First-principles data

Crystal, Symmetry, Theory, Remark, Result
Lu2NiSn6, Cmmm, r²SCAN, -, bulk modulus K 71 GPa
Ti15Si9C, P63mc, r²SCAN, -, ΔH_f -0.8 eV per atom
Pd2MnIn, P4/mmm, r²SCAN, -, abs(C_Q) for Mn 4.08 MHz; max. NQR freq. (Mn) 1.22 MHz; electric field gradient V_zz at In 4.29 ×10²¹ V/m²; indium electric field gradient (EFG) asymmetry parameter 0.00; abs(C_Q) for In 80.1 MHz; max. NQR freq. (In) 13.3 MHz
Ba3MoN4, Pbca, r²SCAN, -, number of 5p electrons per barium atom in filled states 5.9; normalized first moment of the occupied Ba 5p projected density of states about the VBM -11.86 eV; number of 4d electrons per molybdenum atom in filled states 4.2; normalized first moment of the occupied Mo 4d projected density of states about the VBM -2.83 eV; number of 2p electrons per nitrogen atom in filled states 4.4; normalized first moment of the occupied N 2p projected density of states about the VBM -1.39 eV
Sr2IrSnN, P4/mmm, r²SCAN, -, D(E_F) with spin-orbit interaction 0.65 per eV per atom
Rb3Na(SeO3)2, P-3m1, r²SCAN, -, m*_DOS (electrons) 2.2 m_0; effective DOS N_c (T = 300 K) 8.4e+19 cm^-3; energy distance from the lowest conduction band to the next 0.63 eV; hole effective mass m_h* 13 m_0; valence-band density-of-states effective mass 14 m_0; valence band effective density of states N_v at room temperature 1.3e+21 cm^-3
Ni5SbSe2, I4/mmm, r2SCAN+rVV10, -, C_abs/V of a small sphere in water (400–700 nm) 27 μm²/μm³; C_abs/V of a small sphere in water (700–1350 nm) 4.8 μm²/μm³
Ba3OS2, C2/c, r2SCAN+rVV10, -, energy separation between the two highest valence bands 0.00 eV
YMg5Ag, Cmcm, r²SCAN, -, DOS at the Fermi level 0.40 per eV per atom
Nb4Al2C, Fd-3m, r²SCAN, -, free-carrier plasma energy without interband screening 2.28 eV; lowest bulk plasmon energy 18.88 eV; plasmonic quality factor −ε_1/ε_2 at 633 nm 0.04; fraction of incident sunlight absorbed by an opaque specimen 41 %; daylight transmittance of a 10 nm film 21 %; mean interband ε″ (800–2500 nm) 50
ZrPdAs, P-62m, r²SCAN, -, electric field gradient V_zz at Zr -3.45 ×10²¹ V/m²; zirconium electric field gradient (EFG) asymmetry parameter 0.11; abs(C_Q) for Zr 14.7 MHz; max. NQR freq. (Zr) 4.39 MHz
Ti2Fe2Rh2InGa, P-4m2, r²SCAN, -, electric field gradient V_zz at Fe -4.66 ×10²¹ V/m²; iron electric field gradient (EFG) asymmetry parameter 0.14; electric field gradient V_zz at Rh -1.57 ×10²¹ V/m²; rhodium electric field gradient (EFG) asymmetry parameter 0.62; electric field gradient V_zz at In 1.08 ×10²¹ V/m²; indium electric field gradient (EFG) asymmetry parameter 0.00
NaP15, P-1, r2SCAN+rVV10, -, m_e* 1.00 m_0
Li2YAtO6, R-3, r2SCAN shifted to the HSE06 gap, -, "direct absorption edge (α = 1 μm⁻¹) 3.26 eV; calculated absorption edge offset above E_g 0.23 eV; direct absorption edge (α = 10 μm⁻¹) 3.64 eV; 589 nm absorption coefficient due to k-conserving transitions 0.00 per μm; ideal solar cell efficiency η (thickness L = 0.5 μm, direct absorption) 2.3 %"
BaMg5Sb4, P-3m1, r2SCAN+rVV10, -, C11 74.7 GPa; C12 36.6 GPa; C13 22.8 GPa; C33 81.7 GPa; C44 19.0 GPa; C14 -4.6 GPa
Cs3CePm2S6, C2/m, r2SCAN+rVV10, 4f levels left out, calculated bandgap 0.6 eV
Fr(H2SeO3)(HSeO3), P1, r²SCAN, -, d_NN(H–O) 1.01 Å; d_NN(Se–O) 1.65 Å; d_NN(Fr–O) 3.14 Å
ScRu4ZnGa2, P4/mmm, r²SCAN, -, abs(C_Q) for Ru 34.6 MHz; max. NQR freq. (Ru) 10.0 MHz; electric field gradient V_zz at Zn 1.57 ×10²¹ V/m²; zinc electric field gradient (EFG) asymmetry parameter 0.00; abs(C_Q) for Zn 4.63 MHz; max. NQR freq. (Zn) 1.39 MHz
Sc(SeO3)Br, Pnma, r²SCAN, -, m_h* along a 3.5 m_0; effective mass of holes in the c direction 4.9 m_0; hole effective mass along b 5.1 m_0
LaNb2O6, C2/m, r²SCAN, -, Bader volume averaged over La sites 19.3 Å^3; Bader volume averaged over Nb sites 9.6 Å^3; Bader volume averaged over O sites 14.9 Å^3
SrFeF5, P21/c, r2SCAN+U shifted to the HSE06 gap, -, index of refraction for c-polarized light (589 nm) 1.54; index of refraction along b at a wavelength of 589 nm 1.54; index of refraction for 589 nm light polarized perpendicular to the bc-plane 1.57
Rb2CaMgSb2, P-4m2, r2SCAN+rVV10, -, m*_DOS (electrons) 0.20 m_0; effective DOS N_c (T = 300 K) 2.2e+18 cm^-3; energy distance from the lowest conduction band to the next 0.56 eV; hole effective mass m_h* 1.7 m_0; valence-band density-of-states effective mass 5.2 m_0; valence band effective density of states N_v at room temperature 3e+20 cm^-3
Ca3Cu2Ge2P4, P-3m1, r2SCAN+rVV10, -, C11 145 GPa; C12 48.2 GPa; C13 22.4 GPa; C33 74.6 GPa; C44 5.5 GPa; C14 -2.9 GPa
FeCo2CuN, P4/mmm, r²SCAN, -, L* 75; a* -5; yellowness (b*) 1; CIELAB chroma 5